Calculated properties

Task: estimate the DFT-r2SCAN result for WGe2 (I4/mmm).
Answer: shear modulus 154 GPa and Young's modulus 365 GPa

Task: estimate the DFT-r2SCAN result for NdZn3Sn (I4mm).
Answer: cell volume per atom 20.5 A^3/atom

Task: estimate the r²SCAN+U result for Ba2CuO3 (Cmcm).
Answer: calculated E_P at the smallest direct gap 0.85 eV, calculated offset of the absorption edge above E_g 0.09 eV, birefringence at a wavelength of 589 nm 0.745 and 589 nm refractive index 2.46

Task: estimate the r²SCAN+rVV10 result for Mg5Zn(NO3)(OH)7F4 (P21).
Answer: bulk modulus 49 GPa

Task: estimate the r²SCAN+U result for ZnNiMn2O6 (R3).
Answer: mass density 5.69 g/cm^3 and formation energy ΔE_cp relative to the most competing phases 13 meV/atom

Q: What does DFT-r2SCAN give for Ca3Hf5N8 (R-3m)?
A: The smallest eigenvalue of the plasma frequency tensor is 4.75 eV, the principal plasma energy ratio ħω_p,mid/ħω_p,max is 1, the fraction of incident solar radiation absorbed by a flat surface is 53 %, the light transmittance τ_v of a layer of thickness 10 nm under daylight illumination is 93 %, the localized surface plasmon resonance quality factor −ε_1/ε_2 at 633 nm is 0.00 and the reflectivity at 633 nm is 4 %.

Q: What does Boltzmann equation in the hybrid HSE06 give for LaWB4 (Pbam) (remark: k-mesh untested)?
A: The ratio of maximum to minimum directional lattice thermal conductivity at room temperature from the Boltzmann transport equation with HSE06 is 2.79, the lattice thermal conductivity along the least conductive direction at room temperature (BTE, HSE06) is 19.11 W m⁻¹ K⁻¹ and the Tr(κ_ph)/3 at room temperature at the HSE06 level is 32.8 W m⁻¹ K⁻¹.

Q: What does DFT-r2SCAN give for the (210) TiIrSbO6 surface (P42nm) (remark: may be polar)?
A: The surface energy σ is 1.51 J/m^2.